Q: What does DFT-PBEsol give for the (010) facet of SrSnO<sub>2</sub> (strontium tin oxide) (P2<sub>1</sub>/m, No. 11) (4.4 Å film)?
A: The ionization potential is 4.5 eV.

Task: estimate the DFT-PBEsol result for neutral Va<sub>F</sub> in CaF<sub>2</sub> (calcium fluoride) (Fm-3m, No. 225) (24-atom cell).
Answer: computed widest gap near the Fermi level 5.397 eV and computed gap between filled and empty levels 0.693 eV
Experiment gives undoped CaF2 (Fm-3m) a band gap of 12.1 eV (bulk).

Q: What does vdW-DF-cx give for the (10-10) facet of Ti<sub>2</sub>VCN<sub>2</sub> (P-3m1, No. 164) (5.2 Å film) (remark: doubtful: it includes the strain energy of another functional's geometry)?
A: The surface energy is 3.2 J/m2.

Task: estimate the DFT (r2SCAN) result for Li<sub>3</sub>PSe<sub>4</sub> (I-42m, No. 121).
Answer: mean electronic relative permittivity 4.653 and long-wavelength refractive index (mean over directions) 2.157

Q: What does rev-vdW-DF2 give for a 2D sheet of 3R-NbSe<sub>2</sub> (4 layers)?
A: The cleavage energy is 0.4 J/m2.

Task: estimate the DFT-PBEsol result for La<sub>3</sub>Y<sub>3</sub>Nb<sub>2</sub>O<sub>14</sub> (lanthanum yttrium niobium oxide) (Pm, No. 6).
Answer: formation energy -3.5 eV/atom

Q: What does DFT-PBE give for neutral Va<sub>N</sub> (site 1 of 3) in Hf<sub>3</sub>ZrCN<sub>3</sub> (R3m, No. 160) (32-atom cell, from the pure elements)?
A: The formation energy is 3.2 eV.

Q: What does hybrid DFT (HSE06) give for a 2D sheet of PtTeSe (remark: doubtful)?
A: The ionization potential is 5.2 eV.

Task: estimate the DFT (r2SCAN) result for neutral Va<sub>Zr</sub> (site 1 of 2) in HfZr<sub>2</sub>TiO<sub>8</sub> (hafnium zirconium titanium oxide) (Pm, No. 6) (24-atom cell, from the pure elements) (remark: doubtful: it includes the strain energy of another functional's geometry).
Answer: formation energy 15.1 eV

Task: estimate the BLYP result for HfTi<sub>2</sub> intermetallic (C2/m, No. 12).
Answer: density of states within about 0.2 eV of the Fermi level 1.626 states/eV per atom

Task: estimate the HSE06@PBE result for the (111) surface of antifluorite Mg2Ge (Fm-3m) (3.7 Å film).
Answer: electron affinity 2.7 eV

Task: estimate the PW91 result for the (110) facet of tetragonal zircon BiVO<sub>4</sub> (I4<sub>1</sub>/amd, No. 141) (7.7 Å film) (remark: doubtful: it includes the strain energy of another functional's geometry).
Answer: surface energy 0.5 J/m2

Task: estimate the DFT-PBE result for a substitutional vanadium impurity at the Ti site in Hf<sub>3</sub>TiN<sub>4</sub> (hafnium titanium nitride) (Pm-3m, No. 221) (1 in 4) (remark: doubtful).
Answer: substitution energy 1.4 eV

Q: What does DFT-PBEsol give for Li<sub>4</sub>Zn<sub>4</sub>As<sub>3</sub>P (P-43m, No. 215)?
A: The electron effective mass is 0.08 m_e.

Q: What does DFT (LDA) give for neutral Mg<sub>Zn</sub> (site 3 of 3) in Mg<sub>2</sub>Zn<sub>3</sub>S<sub>5</sub> (magnesium zinc sulfide) (Cm, No. 8) (30-atom cell)?
A: The computed widest gap near the Fermi level is 2.325 eV and the computed gap between filled and empty levels is 2.325 eV.

Task: estimate the DFT (LDA) result for the (100) facet of HfGeO<sub>4</sub> (Cmmm, No. 65) (6.5 Å film).
Answer: surface energy 1.0 J/m2

Task: estimate the hybrid DFT (HSE06) result for Se substituting for Cl in CsKHCl (P4mm) (1 in 8).
Answer: computed widest gap near the Fermi level 3.972 eV, net spin moment of the cell 1 μB and largest spin moment on one atom 0.463 μB

Task: estimate the DFT-PBEsol result for the (100) facet of Lu<sub>2</sub>Si<sub>3</sub>N<sub>4</sub>O<sub>3</sub> (P-42<sub>1</sub>m, No. 113) (7.6 Å film).
Answer: electron affinity 3.3 eV

Q: What does DFT-PBE give for the (110) facet of SnGeO<sub>4</sub> (I4<sub>1</sub>md, No. 109) (9.4 Å film)?
A: The electron affinity is 6.5 eV.

Q: What does SevenNet-l3i5 (machine-learned potential) give for MnP (manganese phosphide) (Pnma, No. 62)?
A: The formation energy is -0.7 eV/atom.
In experiments on it, the formation enthalpy is -113 kJ/mol, or -0.586 eV/atom.

Task: estimate the HSE06@PBE result for a sheet of InGaSe2 (P63mc) (3 layers).
Answer: computed band gap 1.4 eV

Task: estimate the rSCAN result for Mg substituting for In in antiperovskite Ti3InC (Pm-3m) (25% Mg).
Answer: density of states within about 0.4 eV of the Fermi level 0.623 states/eV per atom

Task: estimate the DFT-PBEsol result for neutral Va<sub>Zn</sub> (site 3 of 3) in Cd<sub>2</sub>Zn<sub>3</sub>S<sub>5</sub> (cadmium zinc sulfide) (Cm, No. 8) (30-atom cell, from the pure elements).
Answer: formation energy 4.0 eV

Q: What does r2SCAN+SOC give for AgCuIn<sub>4</sub> intermetallic (Cmme, No. 67)?
A: The density of states within about 0.4 eV of the Fermi level is 0.325 states/eV per atom.